- Cd4ZnHgSe6 in Cm, #8: HSE energy of formation -0.70 eV per atom
- MgCN2 in R-3m, #166, (0001) plane strained biaxially by +1%: GGA-PBEsol (remark: without LO-TO splitting) top optical phonon 2135 cm⁻¹
- TbAgTe2 in P-421m, #113: HSE net moment 0.00 μB per atom
- Y2AlInBr8 in P-1, #2: DFT-LDA hole mass (harmonic mean over directions) 0.467 m_e, shear modulus (Hill average) 8.73 GPa, Young's modulus (Hill average) 22.42 GPa, Poisson's ratio (Hill average) 0.284
- Ag6TeSe6 in R-3m, #166: SevenNet-0 (machine-learned potential) energy of formation -0.05 eV per atom
- MgCdZnTe3 in Cm, #8: HSE calculated band gap 1.93 eV
- CoNiAg in I4mm: PET-OMat-S (machine-learned potential) lowest optical phonon at the zone centre (negative if imaginary) 111.8 cm⁻¹
- BeCdZn2S4 in I-42m, #121: PET-OMat-S (machine-learned potential) (remark: without LO-TO splitting) top optical phonon 509 cm⁻¹